First-principles data

BSE on r2SCAN predicts that Ga3SiCN3 [P3m1, no. 156] has a linear dichroism of the C K edge of 1.50 Mb and a depth of the C K edge's first peak under the conduction band by the Bethe-Salpeter equation of -2.2 eV.
BSE on r2SCAN gives AlSiCN [P3m1, no. 156] a linear dichroism of the C K edge of 1.70 Mb and a depth of the C K edge's first peak under the conduction band by the Bethe-Salpeter equation of -2.6 eV.
BSE on r2SCAN gives Pr2CF2 [P-3m1, no. 164] a linear dichroism of the C K edge of 1.40 Mb and a depth of the C K edge's first peak under the conduction band by the Bethe-Salpeter equation of -2.5 eV.